| Crystal | Symmetry | Functional | Result |
|---|---|---|---|
| Pd8Ga2Si | C2/m, #12 | r²SCAN | mean Bader charge (Pd) -0.30 e; mean Bader charge (Ga) 0.66 e; mean Bader charge (Si) 1.05 e |
| CuGa2Al | P21/m, #11 | r²SCAN | mean Bader charge (Cu) -1.06 e; mean Bader charge (Ga) -0.07 e; mean Bader charge (Al) 1.21 e |
| Sr3Pd2Zn2P4 | P-3m1, #164 | r²SCAN | mean Bader charge (Sr) 1.43 e; mean Bader charge (Pd) -0.54 e; mean Bader charge (Zn) 0.63 e; mean Bader charge (P) -1.12 e |
| LaAcSn6 | P4/mmm, #123 | r²SCAN | mean Bader charge (La) 1.35 e; mean Bader charge (Ac) 1.51 e; mean Bader charge (Sn) -0.48 e |